r2SCAN+rVV10 gives the etch step (*N)SiF3 + HF(g) + H2O(g) → *NH + H2O(g) + SiF4(g) (HF breaking the last Si-N back bond, with H2O as the proton's relay; once the site has reacted with 2 HF) on amorphous Si3N4 slab bearing 4.3 NH2 and 4.3 NH per square nanometer of surface (at the Si atom initially coordinated to three F at 1.58, 1.58 and 1.58 Å and one N at 1.67 Å, breaking the 1.67 Å bond, 1.16 nm² supercell) (remark: its edge-sharing tetrahedra may be unusually reactive; one patch of a glass that a learned potential made; one site of one small amorphous model; the surface is metastable, as it has a lower form) a calculated gap of the thin slab with its surface states (after the step, with any gaseous product gone) of 3.68 eV. HSE06-D3(BJ)//r2SCAN+rVV10 predicts that the reaction I* + H* → HI(g) (recombinative desorption) at the two atoms of one dimer (Si-I and Si-H) on otherwise passivated Si(001)-(2×1):Cl surface (A_cell = 2.36 nm²) (remark: its k-points omit Γ, so the gap may be too wide) has a calculated gap of the thin slab with its surface states (before the step) of 2.29 eV, a highest occupied level of the slab (before the step, relative to vacuum) of -6.62 eV, a lowest unoccupied level of the slab (before the step, relative to vacuum) of -4.33 eV, a calculated gap of the thin slab with its surface states (after the step, with any gaseous product gone) of 1.55 eV, a highest occupied level of the slab (after the step, with any gaseous product gone, relative to vacuum) of -6.30 eV and a lowest unoccupied level of the slab (after the step, with any gaseous product gone, relative to vacuum) of -4.75 eV. HSE06-D3(BJ)//r2SCAN+rVV10 gives the etch step (*O)3Si(NH2) + HF(g) → (*O)3SiF + NH3(g) (HF replacing NH2) on α-cristobalite SiO2(101) with 4.9 NH2 per nm² (A_cell = 1.63 nm²) (remark: the surface is metastable, as it has a lower form) a calculated gap of the thin slab with its surface states (before the step) of 6.05 eV, a highest occupied level of the slab (before the step, relative to vacuum) of -6.70 eV, a lowest unoccupied level of the slab (before the step, relative to vacuum) of -0.64 eV, a calculated gap of the thin slab with its surface states (after the step, with any gaseous product gone) of 5.90 eV, a highest occupied level of the slab (after the step, with any gaseous product gone, relative to vacuum) of -6.74 eV and a lowest unoccupied level of the slab (after the step, with any gaseous product gone, relative to vacuum) of -0.84 eV. r2SCAN+rVV10 gives a neutral As atom on Si's site in hydrogen-covered (11-20) surface of 4H-SiC (A_cell = 1.07 nm²) (remark: its k-points omit Γ, so the gap may be too wide) a calculated gap of the thin slab with its surface states (with As in the top atomic layer) of 1.27 eV and a calculated gap of the thin slab with its surface states (with As in the second atomic layer) of 0.10 eV. r2SCAN+rVV10 predicts that the reaction P2(g) → P2* (adsorption of a growth species) on clean GaP(110) slab (A_cell = 1.25 nm²) (remark: its k-points omit Γ, so the gap may be too wide) has a calculated gap of the thin slab with its surface states (before adsorption) of 1.88 eV and a calculated gap of the thin slab with its surface states (with the molecule adsorbed) of 1.60 eV. HSE06-D3(BJ)//r2SCAN+rVV10 gives the etch step *YF2 + HF(g) → *YF2-F + H (on 1 O) (HF splitting its H-F bond) on fluorinated (111)-oriented bixbyite Y2O3 surface with 3.1 × 10¹⁴ bridging F atoms/cm² (A_cell = 1.94 nm²) a calculated gap of the thin slab with its surface states (before the step) of 5.15 eV, a highest occupied level of the slab (before the step, relative to vacuum) of -6.79 eV and a lowest unoccupied level of the slab (before the step, relative to vacuum) of -1.63 eV. HSE06-D3(BJ)//r2SCAN+rVV10 predicts that the etch step (*Ge)2(*GeBr)GeBr + H2O(g) → (*Ge)2(*GeBr)Ge(OH) + HBr(g) (H2O replacing Br) on germanium (100) surface in the 2×1 reconstruction with one bromine atom at each end of every dimer (A_cell = 1.28 nm²) (remark: its k-points omit Γ, so the gap may be too wide) has a calculated gap of the thin slab with its surface states (before the step) of 1.63 eV, a highest occupied level of the slab (before the step, relative to vacuum) of -6.29 eV, a lowest unoccupied level of the slab (before the step, relative to vacuum) of -4.66 eV, a calculated gap of the thin slab with its surface states (at the transition state) of 1.61 eV, a calculated gap of the thin slab with its surface states (after the step, with any gaseous product gone) of 1.65 eV and a highest occupied level of the slab (after the step, with any gaseous product gone, relative to vacuum) of -6.30 eV. r2SCAN+rVV10 predicts that the etch step (*C)3CH + HCl(g) → (*C)2CHCl + *CH (HCl breaking the C-C back bond) on diamond(111), with one H on each top C atom (0.88 nm² cell) (remark: its k-points omit Γ, so the gap may be too wide) has a calculated gap of the thin slab with its surface states (before the step) of 3.38 eV. HSE06-D3(BJ)//r2SCAN+rVV10 predicts that the etch step Cl2(g) → Cl (on 1 O) + Cl (on 2 Ga), with the surface's O-Ga formed (Cl2 breaking its Cl-Cl bond) on β-Ga2O3(010) (clean surface) (A_cell = 1.37 nm²) (remark: the surface is metastable, as it has a lower form) has a calculated gap of the thin slab with its surface states (before the step) of 3.05 eV, a highest occupied level of the slab (before the step, relative to vacuum) of -7.21 eV, a lowest unoccupied level of the slab (before the step, relative to vacuum) of -4.16 eV, a calculated gap of the thin slab with its surface states (at the transition state) of 3.03 eV and a calculated gap of the thin slab with its surface states (with the products adsorbed) of 3.03 eV. HSE06-D3(BJ)//r2SCAN+rVV10 gives the reaction GaCH3(g) → GaCH3* (adsorption of a growth species) on clean AlAs(001)-c(4×4)β surface (A_cell = 1.28 nm²) (remark: a bond of the slab itself opens; its k-points omit Γ, so the gap may be too wide) a calculated gap of the thin slab with its surface states (before adsorption) of 1.64 eV, a highest occupied level of the slab (before adsorption, relative to vacuum) of -5.56 eV, a lowest unoccupied level of the slab (before adsorption, relative to vacuum) of -3.92 eV, a calculated gap of the thin slab with its surface states (with the molecule adsorbed) of 1.18 eV, a highest occupied level of the slab (with the molecule adsorbed, relative to vacuum) of -5.09 eV and a lowest unoccupied level of the slab (with the molecule adsorbed, relative to vacuum) of -3.91 eV. HSE06-D3(BJ)//r2SCAN+rVV10 gives the etch step COF2(g) → COF (on 1 Ga and 1 O) + F (on 2 Zn), with the surface's O-Ga and In-O formed (COF2 breaking its C-F bond) on clean amorphous InGaZnO4 surface (A_cell = 1.16 nm²) (remark: one patch of a glass that a learned potential made; the saddle covers only a later part of the step) a calculated gap of the thin slab with its surface states (at the transition state) of 3.04 eV. HSE06-D3(BJ)//r2SCAN+rVV10 predicts that the etch step *GaF + *NH + HF(g) + HF(g) → *GaF-F + *NH-H + HF(g) (HF splitting its H-F bond over GaF and NH, with a second HF as the proton's relay) on GaN(10-10) with all outermost Ga and N atoms singly capped by F and H respectively (A_cell = 0.99 nm²) has a calculated gap of the thin slab with its surface states (before the step) of 3.85 eV, a highest occupied level of the slab (before the step, relative to vacuum) of -8.71 eV, a lowest unoccupied level of the slab (before the step, relative to vacuum) of -4.86 eV, a calculated gap of the thin slab with its surface states (after the step, with any gaseous product gone) of 3.79 eV, a highest occupied level of the slab (after the step, with any gaseous product gone, relative to vacuum) of -8.88 eV and a lowest unoccupied level of the slab (after the step, with any gaseous product gone, relative to vacuum) of -5.09 eV.